Simulation summary

compound & space group & system & method & remark & result & experimental value \\
\hline
monoclinic Cd3ZnSn2O8 & Pm & neutral Zn_Sn (site 2 of 2), 28-atom cell & HSE06 hybrid DFT & - & calculated largest E_g near the Fermi energy 0.988 eV; calculated electronic gap between occupied and empty levels 0.000 eV; total spin moment m_s of the cell 2 Bohr magnetons; largest single-site spin moment (m_max) 0.349 Bohr magnetons & - \\
trigonal GaAl3AsSb3 & P3m1 & - & DFT (PBEsol) & - & C44 23.27 GPa; Poisson's ratio (Hill) 0.283; empirical-model Hv 4.239 GPa; polycrystalline longitudinal elastic wave velocity v_l 4.567 km s⁻¹; transverse sound velocity v_t of the polycrystalline aggregate 2.512 km s⁻¹; Debye temperature derived from elastic moduli 275.9 K & - \\
monoclinic indium monoselenide & C2/m & - & HSE06+D3(BJ) & - & calculated bandgap energy 1.11 eV & InSe (phase not stated): band gap = 1.26 eV (direct) \\
Hf2Mo2C3 & P-1 & neutral Hf interstitial, 35-atom cell, from the pure elements & rev-vdW-DF2 & doubtful: it includes the strain energy of another functional's geometry & defect formation enthalpy ΔH_f 6.81 eV & - \\
tetragonal SrAu2P & I-4m2 & Te_P, 1 in 9 & r2SCAN meta-GGA & - & cell parameter a 4.404 Å; c 9.811 Å; average bond length at the dopant site (4 nearest neighbors) 2.772 Å; relative change in mean atomic volume 3.209 % & - \\
hexagonal CoMoP2 & P6_3/mmc & neutral V_Co, 32-atom cell & r2SCAN meta-GGA & - & mean density of states in a window of roughly ±0.4 eV centred on E_F 0.352 states/eV per atom & - \\
trigonal Ca3Cu2Zn2P4 & P-3m1 & neutral Zn_P (4-fold site), 44-atom cell, from the pure elements & PET-OMat-S (machine-learned potential) & - & defect formation enthalpy ΔH_f 2.69 eV & - \\
Ca2CrNbO6 & P21/c & (010) surface, 5.5 Å film & HSE06 hybrid DFT & not the ground state & largest single-site spin moment (m_max) 2.397 Bohr magnetons & - \\
antiperovskite Ba3SnO & Pm-3m & S substituting for O, 1 in 8 & r2SCAN meta-GGA & doubtful & energy of substitution 2.03 eV & - \\
K2CuP & Cmcm & neutral K vacancy, 32-atom cell & r2SCAN meta-GGA & - & total spin moment m_s of the cell 1 Bohr magnetons; largest single-site spin moment (m_max) 0.054 Bohr magnetons & - \\
triclinic Sn2WMo2S10 & P1 & neutral W_Mo, 30-atom cell, from the pure elements & r2SCAN meta-GGA & doubtful: it includes the strain energy of another functional's geometry & defect formation enthalpy ΔH_f 0.20 eV & - \\
tetragonal Pd5AgSi & P4/mmm & Cd_Ag, 1 in 4 & r2SCAN meta-GGA & - & energy of substitution -1.01 eV & - \\
hexagonal VNi3 & P6_3/mmc & - & MACE-MPA-0 (machine-learned potential) & - & E_f -0.24 eV per atom & - \\
Pd3In2As & Cmc21 & (010) surface, 10.2 Å film & SevenNet-l3i5 (machine-learned potential) & - & surface energy per unit area 0.54 J m-2 & - \\
monoclinic InAl3P3Sb & Cm & - & PET-OMAD-S (machine-learned potential) & - & atomic volume 23.6 Å³ per atom & - \\
monoclinic CsRb3Zn2Sn2 & Pm & Li_Zn, 1 in 8 & HSE06 hybrid DFT & - & calculated largest E_g near the Fermi energy 0.535 eV; calculated electronic gap between occupied and empty levels 0.000 eV; total spin moment m_s of the cell 1 Bohr magnetons; largest single-site spin moment (m_max) 0.124 Bohr magnetons & - \\
defect chalcopyrite manganese gallium selenide & - & Ag_Mn, 1 in 5 & LDA+U & doubtful: the moment doesn't fit the electron count, so bands are partly filled on this k-mesh & total spin moment m_s of the cell 19.37 Bohr magnetons; largest single-site spin moment (m_max) 4.509 Bohr magnetons & - \\
triclinic Pb3S2Te & P-1 & neutral V_Pb (next to 5 S and 1 Te), 24-atom cell, from the pure elements & r2SCAN meta-GGA & - & defect formation enthalpy ΔH_f 2.46 eV & - \\
orthorhombic PtZn3 & Pmmn & - & HSE06 hybrid DFT & doubtful: it includes the strain energy of another functional's geometry & E_f -0.47 eV per atom & - \\
rhombohedral tantalum disulfide & R-3m & Pt_Ta, 1 in 8 & r2SCAN+rVV10 & - & mean density of states in a window of roughly ±0.4 eV centred on E_F 0.462 states/eV per atom & - \\
chalcopyrite copper gallium sulfide & I-42d & Li_Ga, 1 in 8 & PET-OMat-S (machine-learned potential) & - & energy of substitution -0.04 eV & - \\
monoclinic MgBi2 & C2/m & - & HSE06 hybrid DFT & doubtful: it includes the strain energy of another functional's geometry & E_f -0.06 eV per atom & - \\
tetragonal Ca2ScAg3 & P4/mmm & neutral V_Ag (13-fold site), 24-atom cell, from the pure elements & PET-OMAD-S (machine-learned potential) & - & defect formation enthalpy ΔH_f 1.25 eV & - \\
rhombohedral Mg4CdTe5(11-20) & R3m & 9.1 Å film & DFT (PBEsol) & - & electron affinity χ 3.51 eV & - \\